Simulation summary

Formula, System, Theory, Remark, Rising-edge energy at 0.25 Mb in the O K-edge absorption spectrum [eV], Normalized first moment of the O K-edge XAS spectrum over 528–548 eV [eV], Energy position of peak 1 of 4 in the O K-edge X-ray absorption near-edge structure [eV], Energy of the 2nd of 4 peaks in the O K-edge XANES [eV], Oxygen K-edge NEXAFS peak position (3rd peak out of 4) [eV], 4th peak energy in O K-XANES (of 4 peaks) [eV]
amorphous InGaZnO4 (a-InGaZnO4), "O atom (neighbours Zn at 1.89 Å (which has 4 O), In at 2.14 Å (6 O), Zn at 2.20 Å (5 O), In at 2.21 Å (6 O)), quenched, defect-free, sample ID 3, 1 eV broadening applied, energy calibrant: measured ZnO peak", r2SCAN with a full core hole, such values missed their lab check; a learned potential made the glass, 531.73, 538.35, 533.9, 536.4, 538.2, 540.8